Computed values

Calculations on an O atom (bonded to 1 In and 3 Zn; 3.39 Å from the defect) at interstitial H (charge -1; as H on metal; nearest metals Zn at 1.6 Å, Zn at 1.7 Å, Zn at 2.4 Å, Zn at 2.5 Å and In at 3.1 Å) in a-InZnO (In:Zn = 1:5) with LAK on r2SCAN geometries (remark: such values missed their lab check; a learned potential made the glass; usually not the lowest form at this charge; the sign means little, as η is near 1) yield a ¹⁷O quadrupolar coupling constant C_Q of 1.63 MHz.
With LAK on r2SCAN geometries, we obtain for an O atom (bonded to 2 In and 1 Ga; 2.00 Å from the defect) at an O vacancy (charge 0; the missing O was bonded to 2 In and 1 Ga; nearest metals Ga at 1.4 Å, In at 2.1 Å, In at 2.5 Å, Ga at 2.9 Å and Ga at 3.3 Å) in amorphous In-Ga oxide (In:Ga = 1:2) (remark: such values missed their lab check; a learned potential made the glass) a ¹⁷O quadrupolar coupling constant C_Q of 5.21 MHz.